MnGaSn (space group I4mm, no. 107), +0.5% biaxial strain in the (001) plane by HSE06 -> cell volume per atom 20.2 Å³ per atom
HfPtSi (space group Pnma, no. 62) by GGA-PBEsol -> G_VRH 111.2 GPa, Young's modulus (Voigt–Reuss–Hill average) 283.5 GPa, Poisson's ratio (Hill) 0.275, vL (polycrystal) 5.036 km/s, isotropic aggregate VS 2.807 km/s, θD from elastic constants 371.2 K
InAlPAs (space group P-4m2, no. 115) by HSE06 -> computed energy gap 1.81 eV
Ta2Nb2CN (space group P3m1, no. 156) by r²SCAN -> computed energy gap 0.00 eV
LaPtIrP2 (space group I-4m2, no. 119) by GGA-PBEsol -> lowest q = 0 optical phonon frequency ν_opt (minus sign if imaginary) 83.91 1/cm, ρph(300 K) in the ab plane 88.62 μΩ-cm, phonon-induced electrical resistivity in the c direction at room temperature 114.0 μΩ-cm, EPC constant λ 1.124, average distance an electron travels between collisions at room temperature 1.948 nm
Ti3GaN4 (space group Pm-3m, no. 221) by PET-OMAD-S (machine-learned potential) -> K0 313 GPa
Sc3RbCu2O6 (space group C2/m) by AK13 -> median energy of optical transitions 7.083 eV
C40 tantalum disilicide (space group P6_422, no. 181) by WC -> DOS near EF (about ±0.2 eV) 0.369 states/eV per atom
PtTe (space group R3m) by GGA-PBEsol -> lowest q = 0 optical phonon frequency ν_opt (minus sign if imaginary) 77.30 1/cm
ordered Cd0.6Mg0.4Se (space group R3m, no. 160), +2.4% shear strain between [1-100] and [11-20] by HSE06 -> mean distance to the closest neighbouring atom 2.612 Å, minimum distance from Mg to its nearest neighbors 2.576 Å, maximum first-shell bond length around magnesium 2.613 Å
Zr2W3N5 (space group P-6m2) by PET-MAD-S 1.6 (machine-learned potential) -> K0 257 GPa
CoAg5 (space group P4/mmm, no. 123) by r²SCAN+rVV10 -> E_form 0.17 eV atom⁻¹
Y6AlGaC2 (space group Fm-3m, no. 225) by r²SCAN -> E_form -0.61 eV atom⁻¹
MoMnFeAl (space group P4mm, no. 99), +3.6% biaxial strain in the (100) plane by MACE-MPA-0 (machine-learned potential) -> cell volume per atom 13.3 Å³ per atom
Ca6SeTeS4 (space group C2, no. 5) by HSE06 -> Γ-point frequency of the computational cell's topmost phonon branch 269.3 1/cm, mixing enthalpy with respect to C2/m Ca6SeTe5 and C2/m Ca6SeS5 32.37 meV atom⁻¹
Sc4N2O3 (space group C2/m, no. 12) by MACE-MPA-0 (machine-learned potential) (remark: without LO-TO splitting) -> highest optical phonon frequency at Γ 704 1/cm
Cs2AgIrCl6 (space group P-3m1, no. 164) by PET-OMat-S (machine-learned potential) -> cell volume per atom 32.7 Å³ per atom
Ga5PAs4 (space group Imm2) by r²SCAN -> E_form -0.47 eV atom⁻¹
RbCsMgBrCl3 (space group I4mm), +3% biaxial strain in the (001) plane by HSE06 -> computed minimum direct band gap 5.713 eV, E_strain 6.601 meV atom⁻¹, average in-plane stress (tensile positive) 1.018 GPa
Y3ZnAl2 (space group P4/mmm) by GGA-PBEsol -> DOS near EF (about ±0.2 eV) 0.533 states/eV per atom, G_VRH 40.83 GPa, Young's modulus (Voigt–Reuss–Hill average) 102.1 GPa, C11 97.71 GPa, C12 49.31 GPa, C13 57.20 GPa
HfZrPt2Se4Te4 (space group Cm) by r²SCAN+D3(BJ) -> average bond length from Hf to its 6 closest atoms 2.775 Å, average bond length from Zr to its 6 closest atoms 2.796 Å
KAgZrF6 (space group P312, no. 149), at 20 GPa by GGA-PBEsol -> lowest q = 0 optical phonon frequency ν_opt (minus sign if imaginary) -211.1 1/cm, mean high-frequency relative permittivity 2.858, long-wavelength index of refraction (isotropic average) 1.691, ne − no -0.110
SrYIr4 (space group F-43m, no. 216) by rev-vdW-DF2 -> computed energy gap 0.00 eV
Ti3Ru4Cu (space group Pmmm, no. 47), on the lattice of Ti3Ru4Al by r²SCAN -> EPC constant λ 0.469, average distance an electron travels between collisions at room temperature 5.430 nm